Simulation summary

compound & case & theory & remark & Co-C bond length in the transition state (breaking bond) [Å] & imaginary frequency of the transition state (magnitude, rigid slab) [cm-1] & net charge on the adsorbate at the saddle point (Bader partitioning) [e] & ZPE correction to E$_{a}$,fwd [eV] \\
\hline
Co(CH$_{2}$CHCH$_{2}$)(CO)$_{3}$* → Co(CH$_{2}$CHCH$_{2}$)(CO)$_{2}$* + CO* on Si-terminated CoSi$_{2}$(111) with 6.1 CH$_{2}$CHCH$_{2}$ nm⁻² preadsorbed & 1.49 nm² cell & rev-vdW-DF2 & the surface itself rearranges; a lower path may have been missed & 3.12 & 50 & -0.02 & -0.08 \\